{"compound": "CsC2O2", "space_group": "C2/m", "method": "OFR2", "calculated smallest valence-to-conduction band gap at the same k-point [eV]": 2.749}
{"compound": "K4CdN2", "space_group": "R-3m", "method": "PET-OMAD-S (machine-learned potential)", "frequency of the lowest Γ-point optical mode (negative values denote imaginary frequencies) [1/cm]": 84.63}
{"compound": "W3Zn2CdIn6", "space_group": "Fmmm", "method": "r2SCAN", "electronic density of states near the Fermi level (within about 0.4 eV) [states/eV per atom]": 0.170}
{"compound": "AuLiCuPSe4", "space_group": "I-4", "method": "optB88-vdW", "ΔEf [eV/atom]": -0.2}
{"compound": "Li2HgSnSeTe3", "space_group": "Cm", "method": "HSE06", "calculated bandgap [eV]": 1.3}
{"compound": "SiGe", "space_group": "Fmmm", "method": "LDA", "calculated bandgap [eV]": 0.0, "measured": "Si0.5Ge0.5 (alloy, amorphous): optical gap = 1.45 eV (film, hydrogenated a-Si,Ge:H, about 50 at.% Ge, glow discharge, Tauc plot)"}
{"compound": "MgAg2Cu", "space_group": "I4/mmm", "method": "HSE12s", "ΘD (elastic) [K]": 244.5}
{"compound": "EuAgSeF", "space_group": "P4/nmm", "system": "+3% uniaxial strain along [110]", "method": "r²SCAN+SOC", "electronic density of states near the Fermi level (within about 0.2 eV) [states/eV per atom]": 1.316, "largest local spin magnetic moment μ_spin [Bohr magnetons]": 6.517, "maximum absolute m_orb over all atomic sites [Bohr magnetons]": 0.172}
{"compound": "Cd2HgZnSeS3", "space_group": "Pmm2", "method": "PBEsol", "vL (polycrystal) [km s⁻¹]": 3.923, "speed of sound (shear waves, polycrystal) [km s⁻¹]": 1.846, "ΘD (elastic) [K]": 213.9}
{"compound": "BaZnInSn", "space_group": "R3m", "method": "HSE06", "remark": "doubtful: it includes the strain energy of another functional's geometry", "ΔEf [eV/atom]": -0.3}
{"compound": "Zr2CdZn6", "space_group": "P6/mmm", "method": "rev-vdW-DF2", "electronic density of states near the Fermi level (within about 0.2 eV) [states/eV per atom]": 0.508}
{"compound": "LuZrPSe", "space_group": "R3m", "method": "rev-vdW-DF2", "electronic density of states near the Fermi level (within about 0.2 eV) [states/eV per atom]": 0.297, "mean Fermi velocity ⟨vF⟩ [10⁵ m/s]": 3.351}
{"compound": "TiGeP2O", "space_group": "Cc", "method": "WC", "ΔEf [eV/atom]": -0.7}
{"compound": "Ti2NbSi2", "space_group": "P4/mbm", "method": "r2SCAN", "volume [Å³/atom]": 15}
{"compound": "In5Al2As4P3", "space_group": "R3m", "system": "+4.5% shear strain between [1-100] and [0001]", "method": "AK13", "calculated bandgap [eV]": 1.3}
{"compound": "chalcopyrite CuBSe2", "method": "GW (G₀W₀@r²SCAN)", "calculated bandgap [eV]": 2.1}